First-principles data

single gas-phase pair of neutral Al and Ta atoms, lowest-energy state found, classical scattering from the repulsive branch, as a function of c.m. collision energy | scalar-relativistic PBE0 (remark: not checked against measurements) | momentum transfer cross-section σ_mt at a collision energy of 100 eV 3.90 Å² | momentum transfer cross-section σ_mt at a collision energy of 300 eV 2.34 Å² | momentum transfer cross-section σ_mt at a collision energy of 1000 eV 1.19 Å² | momentum transfer cross-section σ_mt at a collision energy of 3000 eV 0.602 Å²
single gas-phase pair of neutral Ga and W atoms, lowest-energy state found, classical scattering from the repulsive branch, as a function of c.m. collision energy | scalar-relativistic Hartree-Fock (remark: not checked against measurements) | momentum transfer cross-section σ_mt at a collision energy of 100 eV 4.60 Å² | momentum transfer cross-section σ_mt at a collision energy of 300 eV 2.90 Å² | momentum transfer cross-section σ_mt at a collision energy of 1000 eV 1.64 Å² | momentum transfer cross-section σ_mt at a collision energy of 3000 eV 0.924 Å²
single gas-phase pair of neutral Cl and Rh atoms, lowest-energy state found, classical scattering from the repulsive branch, as a function of c.m. collision energy | scalar-relativistic r2SCAN (remark: not checked against measurements) | momentum transfer cross-section σ_mt at a collision energy of 100 eV 3.69 Å² | momentum transfer cross-section σ_mt at a collision energy of 300 eV 2.35 Å² | momentum transfer cross-section σ_mt at a collision energy of 1000 eV 1.25 Å² | momentum transfer cross-section σ_mt at a collision energy of 3000 eV 0.609 Å²
an isolated pair of neutral B and Fe atoms, lowest electronic state found, classical scattering by the repulsive part of the potential, by centre-of-mass energy | scalar-relativistic ωB97M-V (remark: not checked against measurements) | momentum transfer cross-section σ_mt at a collision energy of 100 eV 1.73 Å² | momentum transfer cross-section σ_mt at a collision energy of 300 eV 0.982 Å² | momentum transfer cross-section σ_mt at a collision energy of 1000 eV 0.431 Å² | momentum transfer cross-section σ_mt at a collision energy of 3000 eV 0.174 Å²
single gas-phase pair of neutral Sr and Zr atoms, lowest-energy state found, classical scattering from the repulsive branch, as a function of c.m. collision energy | scalar-relativistic PBE0 (remark: not checked against measurements) | momentum transfer cross-section σ_mt at a collision energy of 100 eV 5.01 Å² | momentum transfer cross-section σ_mt at a collision energy of 300 eV 3.12 Å² | momentum transfer cross-section σ_mt at a collision energy of 1000 eV 1.64 Å² | momentum transfer cross-section σ_mt at a collision energy of 3000 eV 0.848 Å²
single gas-phase pair of neutral Zn and Zr atoms, lowest-energy state found, classical scattering from the repulsive branch, as a function of c.m. collision energy | scalar-relativistic MP2 (remark: not checked against measurements; less sure, as one determinant describes the pair poorly) | momentum transfer cross-section σ_mt at a collision energy of 100 eV 4.07 Å² | momentum transfer cross-section σ_mt at a collision energy of 300 eV 2.50 Å² | momentum transfer cross-section σ_mt at a collision energy of 1000 eV 1.40 Å² | momentum transfer cross-section σ_mt at a collision energy of 3000 eV 0.747 Å²
single gas-phase pair of neutral Si and P atoms, lowest-energy state found, classical scattering from the repulsive branch, as a function of c.m. collision energy | scalar-relativistic ωB97M-V (remark: not checked against measurements) | momentum transfer cross-section σ_mt at a collision energy of 100 eV 2.88 Å² | momentum transfer cross-section σ_mt at a collision energy of 300 eV 1.52 Å² | momentum transfer cross-section σ_mt at a collision energy of 1000 eV 0.702 Å² | momentum transfer cross-section σ_mt at a collision energy of 3000 eV 0.282 Å²
single gas-phase pair of neutral Ca and Xe atoms, lowest-energy state found, classical scattering from the repulsive branch, as a function of c.m. collision energy | scalar-relativistic LDA (remark: not checked against measurements) | momentum transfer cross-section σ_mt at a collision energy of 100 eV 5.20 Å² | momentum transfer cross-section σ_mt at a collision energy of 300 eV 3.01 Å² | momentum transfer cross-section σ_mt at a collision energy of 1000 eV 1.47 Å² | momentum transfer cross-section σ_mt at a collision energy of 3000 eV 0.731 Å²
an isolated pair of neutral Cd and Lu atoms, lowest electronic state found, classical scattering by the repulsive part of the potential, by centre-of-mass energy | scalar-relativistic CCSD(T) (remark: not checked against measurements) | momentum transfer cross-section σ_mt at a collision energy of 100 eV 5.26 Å²
single gas-phase pair of neutral Tc and La atoms, lowest-energy state found, classical scattering from the repulsive branch, as a function of c.m. collision energy | scalar-relativistic LDA (remark: not checked against measurements) | momentum transfer cross-section σ_mt at a collision energy of 100 eV 4.92 Å² | momentum transfer cross-section σ_mt at a collision energy of 300 eV 3.37 Å² | momentum transfer cross-section σ_mt at a collision energy of 1000 eV 1.95 Å² | momentum transfer cross-section σ_mt at a collision energy of 3000 eV 1.06 Å²
single gas-phase pair of neutral Sc and Tc atoms, lowest-energy state found, classical scattering from the repulsive branch, as a function of c.m. collision energy | scalar-relativistic r2SCAN (remark: not checked against measurements) | momentum transfer cross-section σ_mt at a collision energy of 100 eV 3.65 Å² | momentum transfer cross-section σ_mt at a collision energy of 300 eV 2.37 Å² | momentum transfer cross-section σ_mt at a collision energy of 1000 eV 1.32 Å² | momentum transfer cross-section σ_mt at a collision energy of 3000 eV 0.661 Å²
single gas-phase pair of neutral Cs and Tl atoms, lowest-energy state found, classical scattering from the repulsive branch, as a function of c.m. collision energy | scalar-relativistic ωB97M-V (remark: not checked against measurements) | momentum transfer cross-section σ_mt at a collision energy of 100 eV 6.35 Å² | momentum transfer cross-section σ_mt at a collision energy of 300 eV 4.07 Å² | momentum transfer cross-section σ_mt at a collision energy of 1000 eV 2.37 Å² | momentum transfer cross-section σ_mt at a collision energy of 3000 eV 1.32 Å²
single gas-phase pair of neutral Cd and Ba atoms, lowest-energy state found, classical scattering from the repulsive branch, as a function of c.m. collision energy | scalar-relativistic CCSD(T) (remark: not checked against measurements; less sure, as one determinant describes the pair poorly) | momentum transfer cross-section σ_mt at a collision energy of 100 eV 5.71 Å² | momentum transfer cross-section σ_mt at a collision energy of 300 eV 3.64 Å² | momentum transfer cross-section σ_mt at a collision energy of 1000 eV 2.09 Å² | momentum transfer cross-section σ_mt at a collision energy of 3000 eV 1.12 Å²
single gas-phase pair of neutral F and Re atoms, lowest-energy state found, classical scattering from the repulsive branch, as a function of c.m. collision energy | scalar-relativistic ωB97M-V (remark: not checked against measurements) | momentum transfer cross-section σ_mt at a collision energy of 100 eV 2.91 Å² | momentum transfer cross-section σ_mt at a collision energy of 300 eV 1.82 Å² | momentum transfer cross-section σ_mt at a collision energy of 1000 eV 0.981 Å² | momentum transfer cross-section σ_mt at a collision energy of 3000 eV 0.485 Å²
single gas-phase pair of neutral He and Zn atoms, lowest-energy state found, classical scattering from the repulsive branch, as a function of c.m. collision energy | scalar-relativistic MP2 (remark: not checked against measurements) | momentum transfer cross-section σ_mt at a collision energy of 100 eV 1.25 Å² | momentum transfer cross-section σ_mt at a collision energy of 300 eV 0.587 Å² | momentum transfer cross-section σ_mt at a collision energy of 1000 eV 0.230 Å² | momentum transfer cross-section σ_mt at a collision energy of 3000 eV 0.0832 Å²
single gas-phase pair of neutral Mg and Au atoms, lowest-energy state found, classical scattering from the repulsive branch, as a function of c.m. collision energy | scalar-relativistic r2SCAN (remark: not checked against measurements) | momentum transfer cross-section σ_mt at a collision energy of 100 eV 3.93 Å² | momentum transfer cross-section σ_mt at a collision energy of 300 eV 2.38 Å² | momentum transfer cross-section σ_mt at a collision energy of 1000 eV 1.23 Å² | momentum transfer cross-section σ_mt at a collision energy of 3000 eV 0.616 Å²